First-principles data

crystal  case  theory  remark  result
bare Ru(0001)  reaction [C5H7O2]* + RuCpEt(CO)2 → [C5H7O2]Ru(C5H5)Et(CO)* + CO (RuCpEt(CO)2 = dicarbonyl(cyclopentadienyl)(ethyl)ruthenium) at a full inhibitor layer of acetylacetone (enol) (bound by Hacac → C5H7O2* + ½ H2; 2.5 per nm²), less one molecule per cell,, 1.57 nm² cell  optB88-vdW//r2SCAN+rVV10  not checked against measurements; from a constrained structure, not a true saddle  transition-state energy (relative to the separated reactants) 0.34 eV; activation barrier (from the adsorbed state) 1.33 eV
a-HfO2 with a surface OH coverage of 6.7 per nm²  reaction [C2H5S]* + HfCp(NMe2)3 → NMe2* + [C2H5S]Hf(C5H5)(NMe2)2 (HfCp(NMe2)3 = (cyclopentadienyl)tris(dimethylamido)hafnium) at a full inhibitor layer of ethanethiol (bound by EtSH + OH* → C2H5S* + H2O; 3.3 per nm²), slab cell with a surface area of 1.19 nm²  ωB97M-V//r2SCAN+rVV10  not checked against measurements; an unconfirmed saddle; one patch of a glass that a learned potential made  transition-state energy (relative to the separated reactants) 0.27 eV; activation barrier (from the adsorbed state) 1.32 eV
a-SiO2 with a surface OH coverage of 4.1 per nm²  reaction O-H* + GeCl4 → O-GeCl3* + HCl, slab cell with a surface area of 1.45 nm²  ωB97M-V//r2SCAN+rVV10 with a CCSD(T) cluster correction  r2SCAN+rVV10 missed its lab check on barriers; a higher saddle may lie on the way; one patch of a glass that a learned potential made; the slab has a lower form  transition-state energy (relative to the separated reactants) 0.61 eV
bare (100) face of TiN  reaction [C5H4N]* + Ru(PhEt)(Et-chd) → [C5H4N]Ru(PhEt)* + Et-chd (Ru(PhEt)(Et-chd) = (1-ethyl-1,4-cyclohexadiene)(ethylbenzene)ruthenium) at a full inhibitor layer of pyridine (bound by pyridine → C5H4N* + ½ H2; 4.5 per nm²), less one molecule per cell,, slab cell with a surface area of 1.78 nm²  optB88-vdW//r2SCAN+rVV10  not checked against measurements; from a constrained structure, not a true saddle  transition-state energy (relative to the separated reactants) 4.38 eV
a-TiO2  reaction Ti-O + HF → Ti-F + H-O of one molecule with one Ti-O bond, lowest of all such bonds tested  r2SCAN on r2SCAN+rVV10 geometries  barely checked against measurements; a learned potential made the glass; probably about 0.2 eV too low, to judge by coupled cluster on molecules; the search is unsure in glasses with a metal; the molecule may have easier ways to react; the attacked bond doesn't fully break; the energy may include a settling of the glass  transition-state energy (relative to the free gas and the empty glass) 0.00 eV
clean Cu(111)  reaction [C4H9S]* + MoCl5 → Cl* + [C4H9S]MoCl4 at a full inhibitor layer of butanethiol (bound by BuSH → C4H9S* + ½ H2; 6.1 per nm²), slab cell with a surface area of 1.48 nm²  optB88-vdW//r2SCAN+rVV10  not checked against measurements; a higher saddle may lie on the way; an inhibitor lifts off the surface, over an unknown barrier; from a constrained structure, not a true saddle; includes a rearrangement of the surface; the top may be a constrained point on the way into the layer  transition-state energy (relative to the separated reactants) 1.26 eV
amorphous Si3N4 with 4.3 NH2 and 4.3 NH per nm²  reaction [C5HF6O2]* + Mo(CO)6 → [C5HF6O2]Mo(CO)5* + CO at a full inhibitor layer of hexafluoroacetylacetone (enol) (bound by Hhfac + NH2* → C5HO2F6* + NH3; 1.7 per nm²), less one molecule per cell,, 1.16 nm² cell  optB88-vdW//r2SCAN+rVV10  not checked against measurements; its edge-sharing tetrahedra may be unusually reactive; one patch of a glass that a learned potential made; the slab has a lower form  transition-state energy (relative to the separated reactants) 0.60 eV; activation barrier (from the adsorbed state) 1.49 eV; reaction energy (from the separated reactants to the adsorbed products) 0.11 eV; reaction energy (from the separated reactants to the separated products) 0.39 eV
a-Al2O3 with a surface OH coverage of 7.2 per nm²  reaction O-H* + BuCCH → O-(BuCCH·H)* (BuCCH = 1-hexyne), slab cell with a surface area of 1.11 nm²  r2SCAN+rVV10  this method missed its lab check on barriers; one patch of a glass that a learned potential made; other bonds change too; the slab has a lower form  transition-state energy (relative to the separated reactants) 0.53 eV
clean W(110)  reaction Hf(NEtMe)4 → C12H31HfN4* + H* (by C-H scission; Hf(NEtMe)4 = tetrakis(ethylmethylamido)hafnium) at a full inhibitor layer of butylphosphonic acid (bound by BuPO3H2 → PC4H10O3* + ½ H2; 5.4 per nm²), slab cell with a surface area of 1.48 nm²  rev-vdW-DF2//r2SCAN+rVV10  not checked against measurements; from a constrained structure, not a true saddle  transition-state energy (relative to the separated reactants) 7.55 eV; activation barrier (from the adsorbed state) 8.18 eV; shift of the transition-state energy by the inhibitor (inhibited less uninhibited surface, each at its best site) 10.38 eV
low-k organosilicate glass (SiCOH) with a 1:3 CH3:Si ratio (Si30C10O55H30 supercell)  reaction Si-O + NH3 → Si-NH2 + H-O of one molecule with one Si-O bond, scission of a representative 1.62 Å bond, with 4 O around the attacked silicon and 2 Si subtending 137° at the leaving oxygen  r2SCAN+rVV10  barely checked against measurements; the glass is a bond-switching model; probably about 0.2 eV too low, to judge by coupled cluster on molecules  transition-state energy (relative to the free gas and the empty glass) 1.60 eV; activation barrier (from the molecule's lowest state beside the bond) 1.91 eV
a-SiO_x with x = 1.5 (simulation cell: Si44O66)  reaction Si-Si + NH3 → Si-NH2 + H-Si of one molecule with one Si-Si bond, local geometry of one site picked for a low-lying saddle point: 2.42 Å bond from the attacked Si (bound to 2 O, 2 Si) to the leaving Si (bound to 2 O, 2 Si, angles to the bond 101°, 105° and 125°)  r2SCAN on r2SCAN+rVV10 geometries  barely checked against measurements; the glass is a bond-switching model; probably about 0.2 eV too low, to judge by coupled cluster on molecules; the search may have missed a lower form  transition-state energy (relative to the free gas and the empty glass) 2.06 eV
clean Mo(110)  reaction Mo(PhEt)2 → Mo(PhEt)* + PhEt* (Mo(PhEt)2 = bis(ethylbenzene)molybdenum) at a full inhibitor layer of pyridine (bound by pyridine → C5H4N* + ½ H2; 4.6 per nm²), less one molecule per cell,, slab cell with a surface area of 1.54 nm²  optB88-vdW//r2SCAN+rVV10  not checked against measurements; a structure isn't fully relaxed; from a constrained structure, not a true saddle  transition-state energy (relative to the separated reactants) 4.67 eV; shift of the transition-state energy by the inhibitor (inhibited less uninhibited surface, each at its best site) 7.60 eV
amorphous silicon nitride with 20 at.% incorporated H (SiN:H, simulated as Si44N62H26)  reaction Si-H + HF → Si-F + H2 of one molecule with one Si-H bond, mean from a sample of 3 typical bonds  PBE0-D3(BJ) on r2SCAN+rVV10 geometries  barely checked against measurements; the glass is a bond-switching model; probably about 0.2 eV too low, to judge by coupled cluster on molecules  transition-state energy (relative to the free gas and the empty glass) 1.45 eV; activation barrier (from the molecule's lowest state beside the bond) 1.85 eV
a-Ta2O5 with a surface OH coverage of 4.7 per nm²  reaction O-[C3H9Si]* + Hf(NMe2)4 → O-Hf(NMe2)3* + [C3H9Si]NMe2 (Hf(NMe2)4 = tetrakis(dimethylamido)hafnium) at a full inhibitor layer of (dimethylamino)trimethylsilane (bound by SiMe3(NMe2) + H* → SiC3H9* + C2H7N; 3.9 per nm²), less one molecule per cell,, slab cell with a surface area of 1.27 nm²  rev-vdW-DF2//r2SCAN+rVV10  not checked against measurements; from a constrained structure, not a true saddle; one patch of a glass that a learned potential made; the slab has a lower form  transition-state energy (relative to the separated reactants) 1.46 eV; activation barrier (from the adsorbed state) 2.02 eV
hydroxylated m-ZrO2(-111) with 4.5 × 10¹⁴ bridging OH/cm²  reaction O-[C3H9Si]* + Zr(NMe2)4 → O-Zr(NMe2)3* + [C3H9Si]NMe2 (Zr(NMe2)4 = tetrakis(dimethylamido)zirconium) at a full inhibitor layer of (dimethylamino)trimethylsilane (bound by SiMe3(NMe2) + H* → SiC3H9* + C2H7N; 3.0 per nm²), slab cell with a surface area of 1.33 nm²  ωB97M-V//r2SCAN+rVV10  not checked against measurements; a higher saddle may lie on the way; from a constrained structure, not a true saddle  transition-state energy (relative to the separated reactants) 2.66 eV; activation barrier (from the adsorbed state) 3.47 eV
a-SiCN:H (39 at.% H, Si36N22C28H54)  reaction Si-CH3 + H2O → Si-OH + CH4 of one molecule with one Si-CH3 bond, attack at the Si of one SiN2C2 unit, 1.85 Å bond picked for low final-state energy, leaving C attached to 3 H and 1 Si at 108°, 110° and 114° to this bond  r2SCAN on r2SCAN+rVV10 geometries  barely checked against measurements; the glass is a bond-switching model; probably about 0.2 eV too low, to judge by coupled cluster on molecules  transition-state energy (relative to the free gas and the empty glass) 2.72 eV; activation barrier (from the molecule's lowest state beside the bond) 3.00 eV
amorphous Hf2Si2O5N2  reaction Si-N + H2O → Si-OH + H-N of one molecule with one Si-N bond, mean over 3 typical bonds  rev-vdW-DF2 on r2SCAN+rVV10 geometries  barely checked against measurements; a learned potential made the glass; probably about 0.2 eV too low, to judge by coupled cluster on molecules; the search is unsure in glasses with a metal; many such bonds gave no path; at some sites the attacked bond doesn't fully break; at some sites a higher saddle may lie on the way  transition-state energy (relative to the free gas and the empty glass) 1.58 eV
clean Co(0001)  reaction MoCl5 → MoCl4* + Cl* at a full inhibitor layer of (dimethylamino)trimethylsilane (bound by SiMe3(NMe2) → SiC5H14N* + ½ H2; 2.0 per nm²), less one molecule per cell,, slab cell with a surface area of 1.47 nm²  r2SCAN+rVV10  not checked against measurements  transition-state energy (relative to the separated reactants) -5.20 eV; activation barrier (from the adsorbed state) 0.05 eV; reaction energy (from the separated reactants to the adsorbed products) -5.23 eV